DFT results

Compound & Symmetry & Case & Theory & Surface energy [J/m²] \\
\hline
Pd2Pt7 & P-31m, No. 162 & (0001) slab, slab thickness = 20.3 Å & EAM (force field) & 2.42 \\